DFT results

Crystal; Symmetry; Case; Theory; Result
trigonal ErAl2Ge2; P-3m1, No. 164; -; DFT (r2SCAN); "electrons per atom (filled shells, Er 5d) 2.2; band centre from the Fermi level (filled shells, Er 5d) -3.27 eV; electrons per atom (filled shells, Al 3p) 1.8; band centre from the Fermi level (filled shells, Al 3p) -5.32 eV; electrons per atom (filled shells, Ge 4s) 1.2; band centre from the Fermi level (filled shells, Ge 4s) -9.73 eV"
tetragonal La2Rh3AgSn4; P-4m2, No. 115; -; DFT (r2SCAN); "interband ε2 (3 eV) 7.9; interband ε2 (5 eV) 7.0"
orthorhombic LaSnSb; Cmcm, No. 63; Sn-119 Mossbauer data; r²SCAN+rVV10; "isomer shift against CaSnO3 or SnO2 (Sn) 2.24 mm/s; quadrupole splitting (Sn) 1.41 mm/s; field gradient Vzz (Sn) -17.0 ×10²¹ V/m²; field gradient's asymmetry (Sn) 0.01"
tetragonal Hf2FeZn; P4/mmm, No. 123; -; DFT (r2SCAN); "interband ε2 (0.5 eV) 43; interband ε2 (0.75 eV) 37; interband ε2 (1 eV) 28; interband ε2 (1.25 eV) 22; interband ε2 (1.5 eV) 19; interband ε2 (2 eV) 16"